First-principles data

compound  symmetry  case  method  result  experimental value
orthorhombic MnAl6  -  sheared by +1.2% between the [001] and [100] axes  DFT (r2SCAN)  theoretical Eg 0.00 eV  unstrained MnAl6 (Cmcm): band gap 0 eV (metallic, no gap)
Cd2Sn2HgTe5  P-1  -  DFT-PBEsol  density of states within about 0.4 eV of the Fermi energy 0.281 states/eV per atom  -
HgZn5STe3Se2  Pm  -  DFT (LDA)  volume 24.7 Å3/atom  -
Ta2TiMoSi4  Pmm2  -0.5% uniaxial strain along [010]  DFT-PBEsol  theoretical Eg 0.00 eV  -
lead zinc oxide PbZn2O3  Immm  -  DFT-PBEsol  lowest optical phonon frequency at Γ (imaginary shown as negative) -149.6 cm-1; average ε∞ 7.048; directionally averaged long-wavelength refractive index 2.655  -
ZrSi2-type HfGe2  -  +2% strain applied along the [001] axis  CHGNet 0.3.0 (machine-learned potential)  ΔE vs. the undeformed cell 1.365 meV per atom; uniaxial stress (+ tensile, − compressive) 1.003 GPa  -
Ir2PbB2  I4/mmm  -  DFT (r2SCAN)  D_calc 14.39 g/cm³; mean NN distance 2.310 Å; unit-cell parameter a 3.061 Å; cell parameter along the c axis 15.10 Å; mean Pb-site bond distance (CN = 8) 3.112 Å  -
La3CrReO9  P-1  -  PBE+U  volume 14.2 Å3/atom  -